Calculated properties

crystal  symmetry  theory  calculated bandgap energy [eV]
cubic strontium difluoride  Fm-3m, no. 225  PBE0@PBE  9.6